Simulation summary

formula	symmetry	case	method	remark	surface energy σ [J m⁻²]
Al2PSb	Pmc21	(110) surface, 10.6 Å film	HSE06	-	0.61
LaPdGeP	P4/nmm	(100) surface, 8.3 Å film	r²SCAN+SOC	doubtful: it includes the strain energy of another functional's geometry	1.18
hexagonal WNiP$_2$	No. 194	(10$\bar{1}$0) surface, 5.7 Å thick film	HSE06	doubtful: it includes the strain energy of another functional's geometry	1.97
tetragonal Al$_3$ZnNi$_4$	No. 123	(110) surface, 6.1 Å thick film	HSE06	doubtful: it includes the strain energy of another functional's geometry	1.67
orthorhombic AgScSrSSe$_2$	No. 63	(110) surface, 3.8 Å thick film	PBEsol	-	0.71
trigonal thallous nitrite	No. 152	(10$\bar{1}$0) surface, 15.9 Å thick film	LDA	doubtful: it includes the strain energy of another functional's geometry	0.23
rhombohedral Sc$_2$SiS	No. 166	(11$\bar{2}$0) surface, 7.4 Å thick film	r²SCAN+rVV10	-	1.56
CsHSe	R3m	(11-20) surface, 16.8 Å film	WC	doubtful: it includes the strain energy of another functional's geometry	0.14
tetragonal Mo$_5$W$_4$Ta	No. 123	(110) surface, 8.9 Å thick film	PBEsol	-	3.26
monoclinic GaAgCa$_2$N	No. 11	(001) surface, 14.7 Å thick film	PBEsol	-	0.60
tetragonal Sc$_2$La$_2$Ge$_2$N	No. 139	(100) surface, 4.4 Å thick film	HSE06	doubtful: it includes the strain energy of another functional's geometry	1.28
hexagonal Al$_3$Rh	No. 194	(11$\bar{2}$0) surface, 10.6 Å thick film	r²SCAN+D3(BJ)	-	1.60
Pb4Se3Te	P21/m	(001) surface, 10.1 Å film	r2SCAN	-	0.34
monoclinic Au$_2$Pd$_6$Pt	No. 12	(100) surface, 16.7 Å thick film	PBEsol	-	1.80
Y2CoZn	P4/mmm	(110) surface, 4.8 Å film	HSE06	doubtful: it includes the strain energy of another functional's geometry	1.27
NiCuAl	I4mm	(110) surface, 8.2 Å film	r2SCAN	-	1.63
rhombohedral BiAlS$_2$	No. 166	(11$\bar{2}$0) surface, 5.2 Å thick film	r2SCAN	-	0.51
orthorhombic ordered Ga$_{0.5}$Al$_{0.5}$N	No. 29	(100) surface, 5.4 Å thick film	PBEsol	-	1.90
hexagonal Zn$_3$CuNb$_2$	No. 194	(10$\bar{1}$0) surface, 8.7 Å thick film	MACE-MPA-0 (machine-learned potential)	-	1.65
orthorhombic Cu$_5$Rh	No. 65	(100) surface, 7.3 Å thick film	HISS	doubtful: it includes the strain energy of another functional's geometry	1.59
tetragonal AuTa$_8$	No. 139	(001) surface, 6.8 Å thick film	r2SCAN	-	2.94
tetragonal NiSr$_2$H$_5$	No. 107	(100) surface, 10.3 Å thick film	PBEsol	-	0.76
monoclinic SnPtSc$_2$	No. 11	(010) surface, 8.8 Å thick film	PBEsol	-	1.44
monoclinic ordered Ga$_{0.4}$Al$_{0.6}$P	No. 5	(100) surface, 12.9 Å thick film	PBEsol	-	1.54